DFT results

## GaN, Fe_Ga-Li_Ga complex, charge -1, spin 3, about Cs symmetry, nucleus: N with 3 Ga at 1.94 to 1.95 Å, 3.31 Å from the atom with the most spin
r2SCAN on HSE06 geometries results
remark: a state with opposed spins is lower; not HSE06's ground state; in a test radical the isotropic part was over 25% off the all-electron value
isotropic part of the nitrogen-14 hyperfine tensor: 8.29 MHz
nitrogen-14 anisotropic hyperfine parameter (A∥ − a)/2: 5.58 MHz

## AlN, Zr_Al-V_Al complex, charge 0, spin 1, about Cs symmetry, nucleus: N with 4 Al at 1.88 to 1.90 Å, 2.91 Å from the atom with the most spin, mean of 2 alike
r2SCAN on HSE06 geometries results
remark: in a test radical the isotropic part was over 25% off the all-electron value
isotropic part of the nitrogen-14 hyperfine tensor: 2.24 MHz
nitrogen-14 anisotropic hyperfine parameter (A∥ − a)/2: 1.08 MHz

## β-Si3N4, Os_Si, charge -1, spin 1/2, about Cs symmetry, nucleus: N with 2 Si at 1.66 to 1.68 Å and 1 Os at 2.01 Å, 2.01 Å from the atom with the most spin, mean of 2 alike
DD-PBE0 on HSE06 geometries results
isotropic part of the nitrogen-14 hyperfine tensor: 1.57 MHz
nitrogen-14 anisotropic hyperfine parameter (A∥ − a)/2: 3.26 MHz
¹⁴N nuclear quadrupole coupling constant: -1.95 MHz
local spin population from Voronoi analysis: 0.071 electrons

## h-BN (P63/mmc), Al on B's site next to B on N's site, at the measured lattice, charge +3, spin 1/2, about Cs symmetry, nucleus: N with 3 B at 1.43 to 1.49 Å, 3.17 Å from the atom with the most spin, mean of 2 alike
r2SCAN on HSE06 geometries results
remark: in a test radical the isotropic part was over 25% off the all-electron value
isotropic part of the nitrogen-14 hyperfine tensor: 2.03 MHz
nitrogen-14 anisotropic hyperfine parameter (A∥ − a)/2: 1.38 MHz

## sinoite (Si2N2O), N_O-N_O complex, charge +1, spin 1/2, about Cs symmetry, nucleus: N with 1 N at 1.37 Å and 2 Si at 1.84 Å, part of the defect, 1.37 Å from the atom with the most spin
DD-PBE0 on HSE06 geometries results
isotropic part of the nitrogen-14 hyperfine tensor: 19.5 MHz
nitrogen-14 anisotropic hyperfine parameter (A∥ − a)/2: 21.7 MHz
¹⁴N nuclear quadrupole coupling constant: 3.78 MHz
local spin population from Voronoi analysis: 0.404 electrons